With r2SCAN molecular dynamics, we obtain for a primary knock-on aluminum atom in aluminum nitride (AlN) (P63mc, No. 186) (hexagonal wurtzite lattice, struck atom bound to 4 nitrogen atoms, cell of 192 atoms at 0 K, knocked away from one of them at roughly 3° to the bond line, 67° from heading straight for a bonded atom and 72° from the hexagonal axis, initial line of flight missing the aluminum atom 4.2 Å ahead by 1.3 Å, a single recoil of 29.7 eV) a PKA displacement magnitude Δr(t = 37.07 fs) of 3.21 Å, a PKA displacement magnitude Δr(t = 54.05 fs) of 3.33 Å, a PKA displacement magnitude Δr(t = 81.15 fs) of 3.41 Å, a PKA displacement magnitude Δr(t = 120.1 fs) of 3.71 Å, a PKA displacement magnitude Δr(t = 180.5 fs) of 3.88 Å and a PKA displacement magnitude Δr(t = 271.73 fs) of 3.99 Å. Calculations on a primary knock-on oxygen atom in magnesia (MgO) (Fm-3m, No. 225) (PKA bonded to 6 Mg, 184-atom supercell, T = 0 K, recoil about 3° off [211] and 33° from the direction to a bonded neighbor, impact parameter 1.1 Å with the Mg atom 1.8 Å ahead, single trajectory at a PKA energy of 74 eV) with r2SCAN molecular dynamics (remark: the pseudopotentials are a few % off in the closest collision) yield a PKA displacement magnitude Δr(t = 2.64 fs) of 0.78 Å, a PKA displacement magnitude Δr(t = 3.79 fs) of 1.10 Å, a PKA displacement magnitude Δr(t = 5.81 fs) of 1.62 Å, a PKA displacement magnitude Δr(t = 8.47 fs) of 2.27 Å, a PKA displacement magnitude Δr(t = 12.22 fs) of 3.02 Å and a PKA displacement magnitude Δr(t = 18.35 fs) of 3.68 Å. Calculations on a recoiling O atom in Si2N2O (sinoite structure, axes c < b < a, bonded to 2 Si, 200-atom cell at 0 K, kicked along [0.34 -0.12 -1], 70° from pointing at a bonded neighbour, on a line that passes 0.9 Å from the N atom 3.4 Å ahead, one trajectory after a recoil of 10.9 eV) with r2SCAN molecular dynamics yield a PKA displacement magnitude Δr(t = 2.94 fs) of 0.33 Å, a PKA displacement magnitude Δr(t = 3.92 fs) of 0.44 Å, a PKA displacement magnitude Δr(t = 5.91 fs) of 0.65 Å, a PKA displacement magnitude Δr(t = 9.06 fs) of 0.95 Å, a PKA displacement magnitude Δr(t = 12.5 fs) of 1.24 Å and a PKA displacement magnitude Δr(t = 19.35 fs) of 1.68 Å. Calculations on a recoiling Si atom in Si (Fd-3m) (bonded to 4 Si, 144-atom cell at 0 K, kicked about 3° off [211], 22° from pointing at a bonded neighbour, on a line that passes 0.9 Å from the Si atom 2.2 Å ahead, one trajectory after a recoil of 15.7 eV) with r2SCAN molecular dynamics yield a PKA displacement magnitude Δr(t = 37.19 fs) of 1.80 Å, a PKA displacement magnitude Δr(t = 55.62 fs) of 2.22 Å and a PKA displacement magnitude Δr(t = 83.08 fs) of 2.68 Å. With r2SCAN molecular dynamics, we obtain for a primary knock-on oxygen atom in hafnium dioxide (HfO2) (monoclinic baddeleyite structure, axes a < b < c, β = 99°, bonded to 3 Hf, 192-atom cell at 0 K, kicked about 3° off the line of one of its bonds, away from that neighbour, 33° from pointing at a bonded neighbour, 112° from the c axis, on a line that passes 1.0 Å from the O atom 2.3 Å ahead, one trajectory after a recoil of 29.7 eV) a PKA displacement magnitude Δr(t = 2.97 fs) of 0.55 Å, a PKA displacement magnitude Δr(t = 4.18 fs) of 0.75 Å, a PKA displacement magnitude Δr(t = 5.45 fs) of 0.94 Å, a PKA displacement magnitude Δr(t = 8.44 fs) of 1.24 Å, a PKA displacement magnitude Δr(t = 12.98 fs) of 1.60 Å and a PKA displacement magnitude Δr(t = 19.21 fs) of 2.05 Å. With r2SCAN molecular dynamics, we obtain for a primary knock-on arsenic atom in gallium(III) arsenide (GaAs) (F-43m, No. 216) (E_recoil = 14.3 eV, single run, T = 0 K, N = 144 atoms, CN = 4 (Ga), PKA direction [0.75 0.4 1], 54° off the PKA→Ga bond vector, impact parameter b = 1.3 Å to As 3.8 Å ahead) a PKA displacement magnitude Δr(t = 679.82 fs) of 4.19 Å. Calculations on a primary knock-on nitrogen atom in silicon nitride (Si3N4) (β-phase Si3N4, 46.9 eV primary knock-on atom from a site off the C_3 axes, 3-fold coordinated by Si, 182-atom simulation cell at 0 K, launched roughly 3° off the direction that compresses one of its bonds, 3° from head-on with a bonded neighbour, 90° to the c-axis, aimed to miss the Si atom 1.7 Å ahead by 0.1 Å, one run) with r2SCAN molecular dynamics yield a PKA displacement magnitude Δr(t = 293.87 fs) of 0.03 Å. Calculations on a primary knock-on germanium atom in germanium (Ge) (Fd-3m, No. 227) (primary knock-on atom with 4 bonds to Ge, given 27.1 eV of kinetic energy along [0.69 1 -0.38], 54° from head-on with a bonded neighbor, aimed 1.3 Å wide of the Ge atom 4.5 Å ahead, one 144-atom simulation at 0 K) with r2SCAN molecular dynamics yield a PKA displacement magnitude Δr(t = 59.95 fs) of 4.02 Å, a PKA displacement magnitude Δr(t = 88.25 fs) of 5.34 Å, a PKA displacement magnitude Δr(t = 133.49 fs) of 5.80 Å, a PKA displacement magnitude Δr(t = 200.87 fs) of 5.59 Å, a PKA displacement magnitude Δr(t = 299.93 fs) of 5.74 Å and a PKA displacement magnitude Δr(t = 443.25 fs) of 6.56 Å. With r2SCAN molecular dynamics, we obtain for a primary knock-on aluminum atom in aluminium oxide (Al2O3) (corundum lattice, primary knock-on atom with 6 bonds to O, 190-atom simulation cell at 0 K, initial velocity along [1 -0.1 -0.9 0.02], 42° off the direction of a bond partner, impact parameter 0.5 Å for the Al atom 2.8 Å ahead, one run at a recoil energy of 88.7 eV) a PKA displacement magnitude Δr(t = 406.73 fs) of 0.15 Å. Calculations on a primary knock-on oxygen atom in silicon dioxide (SiO2) (180-atom α-quartz-type supercell at 0 K, 20.6 eV transferred to a primary knock-on atom with 2 bonded Si neighbors, impulse tilted approx. 3° from [000-1] and 45° from the direction toward one of them, Si atom at forward distance 1.1 Å and perpendicular distance 1.2 Å, individual trajectory) with r2SCAN molecular dynamics yield a PKA displacement magnitude Δr(t = 2.9 fs) of 0.45 Å, a PKA displacement magnitude Δr(t = 3.67 fs) of 0.56 Å, a PKA displacement magnitude Δr(t = 6.14 fs) of 0.88 Å, a PKA displacement magnitude Δr(t = 8.76 fs) of 1.19 Å, a PKA displacement magnitude Δr(t = 12.53 fs) of 1.61 Å and a PKA displacement magnitude Δr(t = 19.43 fs) of 2.22 Å. With r2SCAN molecular dynamics, we obtain for a primary knock-on gallium atom in gallium(III) nitride (GaN) (P63mc, No. 186) (hexagonal wurtzite lattice, struck atom bound to 4 nitrogen atoms, cell of 192 atoms at 0 K, knocked away from one of them at roughly 3° to the bond line, 67° from heading straight for a bonded atom and 72° from the hexagonal axis, initial line of flight missing the gallium atom 4.3 Å ahead by 1.3 Å, a single recoil of 24.8 eV) a PKA displacement magnitude Δr(t = 5.37 fs) of 0.44 Å, a PKA displacement magnitude Δr(t = 8.1 fs) of 0.66 Å, a PKA displacement magnitude Δr(t = 12.28 fs) of 0.98 Å, a PKA displacement magnitude Δr(t = 18.09 fs) of 1.41 Å, a PKA displacement magnitude Δr(t = 25.94 fs) of 1.92 Å and a PKA displacement magnitude Δr(t = 39.04 fs) of 2.60 Å. Calculations on a primary knock-on carbon atom in silicon carbide (SiC) (P63mc, No. 186) (one simulation of a 22.6 eV primary knock-on atom with 4 bonds to Si on one of the crystallographically distinct 4H sites, supercell of 192 atoms at 0 K, launched in the [-0.03 -0.97 1 0.8] direction, 57° from head-on to a bonded atom, along a line missing the silicon atom 4.1 Å ahead by 1.6 Å) with r2SCAN molecular dynamics yield a PKA displacement magnitude Δr(t = 24.24 fs) of 3.04 Å, a PKA displacement magnitude Δr(t = 37.08 fs) of 3.74 Å, a PKA displacement magnitude Δr(t = 54.68 fs) of 4.28 Å, a PKA displacement magnitude Δr(t = 82.63 fs) of 4.10 Å, a PKA displacement magnitude Δr(t = 121.73 fs) of 4.11 Å and a PKA displacement magnitude Δr(t = 182.28 fs) of 4.15 Å. With r2SCAN molecular dynamics, we obtain for a recoiling S atom in WS2 (2H polytype, bonded to 3 W, 150-atom cell at 0 K, at r2SCAN+rVV10's lattice, kicked about 3° off the line of one of its bonds, towards that neighbour, 3° from pointing at a bonded neighbour, 47° from the c axis, on a line that passes 0.1 Å from the W atom 2.4 Å ahead, one trajectory after a recoil of 17.2 eV) a PKA displacement magnitude Δr(t = 4.48 fs) of 0.45 Å, a PKA displacement magnitude Δr(t = 5.68 fs) of 0.56 Å, a PKA displacement magnitude Δr(t = 8.42 fs) of 0.77 Å, a PKA displacement magnitude Δr(t = 11.9 fs) of 0.88 Å, a PKA displacement magnitude Δr(t = 17.38 fs) of 0.67 Å and a PKA displacement magnitude Δr(t = 26.62 fs) of 0.10 Å. With r2SCAN molecular dynamics, we obtain for a recoiling C atom in C (Fd-3m) (bonded to 4 C, 184-atom cell at 0 K, kicked along [-0.04 -0.73 1], 35° from pointing at a bonded neighbour, on a line that passes 0.4 Å from the C atom 2.5 Å ahead, one trajectory after a recoil of 27.1 eV) a PKA displacement magnitude Δr(t = 2.16 fs) of 0.44 Å, a PKA displacement magnitude Δr(t = 3.25 fs) of 0.63 Å, a PKA displacement magnitude Δr(t = 5.04 fs) of 0.89 Å, a PKA displacement magnitude Δr(t = 7.22 fs) of 1.15 Å, a PKA displacement magnitude Δr(t = 10.78 fs) of 1.45 Å and a PKA displacement magnitude Δr(t = 15.83 fs) of 1.65 Å. Calculations on a primary knock-on silicon atom in SiGe (F-43m, No. 216) (PKA bonded to 4 Ge, 144-atom supercell, T = 0 K, recoil about 3° off [100] and 53° from the direction to a bonded neighbor, impact parameter 1.8 Å with the Ge atom 4.2 Å ahead, single trajectory at a PKA energy of 18.8 eV) with r2SCAN molecular dynamics yield a PKA displacement magnitude Δr(t = 36.44 fs) of 3.35 Å, a PKA displacement magnitude Δr(t = 55.5 fs) of 4.07 Å, a PKA displacement magnitude Δr(t = 82.8 fs) of 4.25 Å, a PKA displacement magnitude Δr(t = 122.29 fs) of 5.04 Å, a PKA displacement magnitude Δr(t = 187.2 fs) of 5.94 Å and a PKA displacement magnitude Δr(t = 277.9 fs) of 6.21 Å.